[DFT-r2SCAN] tetragonal SnSi2As4 (P-42m), Bi replacing Sn, 1 in 4: cell length a = 5.403 Å, lattice parameter c = 5.793 Å, average of the 4 shortest interatomic distances from the doping site = 2.777 Å, relative change in volume per atom = 1.252 %
[DFT-PBEsol] monoclinic CaZn3F8 (Cm), neutral F vacancy (site 2 of 8), 36-atom cell: cell spin magnetic moment = 0.945 μB, largest atomic spin magnetic moment = 0.085 μB
[DFT-HSE06] Nb2MnIr3 (P2/m): calculated bandgap energy = 0.0 eV
[DFT-r2SCAN] trirutile-type NiTa2O6, Bi replacing Ta, 1 in 8: calculated maximum bandgap in the neighbourhood of the Fermi energy = 1.435 eV, calculated gap between the highest occupied and lowest unoccupied levels = 1.435 eV
[DFT-r2SCAN] trigonal Mg3Y3PdCuAl (P3), neutral Pd on the Y site, 27-atom cell: average outward relaxation of the first-neighbor shell around the defect = -0.155 Å, largest displacement magnitude among host-lattice atoms = 0.495 Å
[DFT-HSE06] La2CuSi (R3m): near-Fermi-level density of states (DOS, window half-width ≈ 0.2 eV) = 0.611 states/eV per atom, average electron speed at the Fermi level = 4.034 10⁵ m/s
[DFT-r2SCAN] InGa5Sb6 (P-4m2), Hg substituting for Ga (site 3 of 3), 1 in 10: cell length a = 4.386 Å, lattice parameter c = 18.84 Å, average of the 4 shortest interatomic distances from the doping site = 2.770 Å, relative change in volume per atom = 1.215 %
[mBEEF] NiAs-type AlP (P63/mmc): near-Fermi-level density of states (DOS, window half-width ≈ 0.4 eV) = 0.157 states/eV per atom
[DFT-r2SCAN] orthorhombic InCu3O2 (Pccm), neutral O vacancy, 24-atom cell: average outward relaxation of the first-neighbor shell around the defect = -0.201 Å, largest displacement magnitude among host-lattice atoms = 0.894 Å
[rMS-RPBEl] triclinic Ba3SrIn2Ga2O10 (P1) (remark: doubtful: it includes the strain energy of another functional's geometry): mixing energy relative to Ba2InGaO5 and Sr2InGaO5 in the Ima2 structure = 2.262 meV atom⁻¹
[HSEsol] monoclinic Ni8Ga2Sb (C2/m), (001) surface plane, 10.9 Å film (remark: doubtful: it includes the strain energy of another functional's geometry): surface energy σ = 2.2 J/m²
[DFT-HSE06] rhombohedral Ag2ZrCl6 (R-3), (0001) surface plane, 11.7 Å film: mean nearest-neighbor separation = 2.515 Å, distance between the top and bottom atomic planes of the slab = 8.850 Å, minimum atomic pair distance r_min = 2.403 Å
[DFT-HSE06] orthorhombic TaTi3Si2Ge2 (Pmm2), Zr replacing Ta, 1 in 4: near-Fermi-level density of states (DOS, window half-width ≈ 0.4 eV) = 0.384 states/eV per atom
[HISS] AgIn3As2S2 (P-4m2), P substituting for As, 1 in 8: calculated maximum bandgap in the neighbourhood of the Fermi energy = 1.086 eV, calculated gap between the highest occupied and lowest unoccupied levels = 1.086 eV
[DFT-HSE06] rhombohedral NaScS2 (R-3m), (11-20) surface plane, 7.4 Å film: mean nearest-neighbor separation = 2.540 Å, distance between the top and bottom atomic planes of the slab = 5.865 Å, minimum atomic pair distance r_min = 2.425 Å
[DFT-PBEsol] orthorhombic Ti2WCo3Ge3 (Amm2), (010) surface plane, 10.5 Å film: E_vac − E_F = 4.1 eV
[DFT-HSE06] hexagonal YbAuSb (P63mc), (10-10) surface plane, 16.1 Å film (remark: doubtful: it includes the strain energy of another functional's geometry): surface energy σ = 0.9 J/m²
[DFT-HSE06] CoFe3PtNi3 (Cm): near-Fermi-level density of states (DOS, window half-width ≈ 0.4 eV) = 0.341 states/eV per atom, DOS spin polarization near E_F = -40.60 %, largest atomic spin magnetic moment = 3.293 μB
[WC] tetragonal MoSiGe (I4mm): near-Fermi-level density of states (DOS, window half-width ≈ 0.4 eV) = 0.178 states/eV per atom
[DFT-HSE06] Ta4SnC2P, (11-20) surface slab, about 8 Å thick (on the ordered crystal's own axes): E_vac − E_F = 4.2 eV
[DFT-HSE06] hexagonal CaNbB4 (P6/mmm), (11-20) surface plane, 6.2 Å film: calculated bandgap energy = 0.0 eV
[DFT-PBEsol] rhombohedral GeSb2Se2Te2 (R-3m), (10-11) surface plane, 3.5 Å film: E_vac − E_F = 4.8 eV
[HSE03] InGa2BAs4 (Cm), (010) surface, 3.9 Å film: CBM depth below vacuum = 3.7 eV
[optPBE-vdW] tetragonal ZnGa3Al12 (P4/mmm), neutral Al on the Ga site (site 1 of 2), 32-atom cell: near-Fermi-level density of states (DOS, window half-width ≈ 0.4 eV) = 0.410 states/eV per atom
[DFT-PBEsol] monoclinic Sr2In3 (C2/m), Hg replacing In (site 1 of 3), 1 in 18: cell length a = 10.98 Å, lattice constant b = 11.04 Å, lattice parameter c = 5.160 Å, average of the 4 shortest interatomic distances from the doping site = 2.999 Å, relative change in volume per atom = -0.184 %
[PBEsol+DMFT] tetragonal ScFe4Si2 (P42/mnm), (001) surface plane, 7.4 Å film: maximum dynamically screened moment of a d shell in the paramagnetic state = 1.586 μB, maximum instantaneous local moment of a d shell = 2.244 μB, quasiparticle mass enhancement = 2.826
[PET-OMat-S (machine-learned potential)] MgZn2S2Te (Imm2): bulk elastic modulus = 53 GPa
[rVV10] triclinic Zr3S5Se (P1), Te replacing Se, 1 in 4: substitution energy E_sub = 0.8 eV
[r²SCAN+rVV10] trigonal Co3Ni3Cu4 (P3m1): near-Fermi-level density of states (DOS, window half-width ≈ 0.4 eV) = 0.702 states/eV per atom, DOS spin polarization near E_F = -54.41 %, largest atomic spin magnetic moment = 1.975 μB
[DFT (LDA)] orthorhombic In7Sn5 (Pmm2), Al replacing Sn (next to 6 In and 6 Sn), 6.67% Al: near-Fermi-level density of states (DOS, window half-width ≈ 0.4 eV) = 0.478 states/eV per atom
[DFT-r2SCAN] BaIn (Cmcm), (010) surface, 12.4 Å film: mean nearest-neighbor separation = 3.389 Å, distance between the top and bottom atomic planes of the slab = 10.93 Å, minimum atomic pair distance r_min = 3.189 Å
[DFT-HSE06] orthorhombic Mg2LaPt (Cmcm), (010) surface plane, 5.2 Å film: E_vac − E_F = 2.7 eV